{"compound": "In2PbHfO4", "space_group": "P-3m1", "method": "DFT-PBEsol", "density [g/cm³]": 6.921, "mean distance to the nearest neighbour [Å]": 2.139, "lattice constant a [Å]": 3.308, "lattice constant c [Å]": 17.20, "mean distance from the In site to its 2 nearest neighbours [Å]": 2.700}
{"compound": "InAlAsSb", "space_group": "Pmm2", "method": "DFT-PBEsol", "density [g/cm³]": 4.930, "mean distance to the nearest neighbour [Å]": 2.584, "lattice constant a [Å]": 4.297, "lattice constant b [Å]": 4.341, "lattice constant c [Å]": 6.112, "mean distance from the Al site to its 4 nearest neighbours [Å]": 2.583}